Calculated properties

Crystal	Space group	Case	Theory	Remark	Result
Ti₄AlSiC₂	P6̄m2	Hf-on-Ti substitution (site 1 of 2), 1 in 16	DFT-PBEsol	-	density of electronic states g(E) within roughly 0.4 eV on either side of the Fermi level 0.391 states/eV per atom
3R-ScAgO₂	-	-	hybrid DFT (HSE06)	-	average volume per atom 13.9 Å³ per atom
In₈P₆AsSb	Pm	neutral Sb-on-In antisite (site 3 of 8), 32-atom cell	HSE12	-	calculated widest band gap in the vicinity of the Fermi level 0.413 eV; calculated gap between the highest occupied and lowest unoccupied levels 0.413 eV
Hf₄ZnGaN₂	P6̄m2	neutral vacant Hf site (site 2 of 2), 32-atom cell, from the pure elements	r2SCAN+SOC	doubtful: it includes the strain energy of another functional's geometry	defect formation enthalpy ΔHf 3.32 eV
MoNi₂Si₃	R3m	-	hybrid DFT (HSE06)	-	calculated bandgap energy 0.00 eV
La₂AuCu₄Si₃	C222	Ge-on-Si substitution (5-fold site), 1 in 9	DFT-PBEsol	-	density of electronic states g(E) within roughly 0.4 eV on either side of the Fermi level 0.436 states/eV per atom
Y₂ScGa₆(101̄0)	P6/mmm	19.0 Å film	MACE-MPA-0 (machine-learned potential)	-	surface energy per unit area 1.16 J/m^2
NaBa₃Ta₂O₉	P3̄m1	-	optB86b-vdW	-	density of electronic states g(E) within roughly 0.4 eV on either side of the Fermi level 0.664 states/eV per atom
RuRhCo	I4mm	neutral vacant Rh site, 27-atom cell	DFT-PBEsol	doubtful	total magnetization of the cell 7.298 Bohr magnetons
HfVAu₄(101)	P4/mmm	9.6 Å film	DFT-PBEsol	-	total magnetic moment per atom 0.36 μB/atom
Ba₂Ga₃Al₄Ge	P4̄m2	neutral vacant Ga site (4-fold site), 40-atom cell	DFT (r2SCAN)	-	density of electronic states g(E) within roughly 0.4 eV on either side of the Fermi level 0.268 states/eV per atom
HfTa₅C₆	P4/mmm	Si-on-C substitution (site 3 of 4), 1 in 24	r2SCAN+SOC	-	density of electronic states g(E) within roughly 0.4 eV on either side of the Fermi level 0.291 states/eV per atom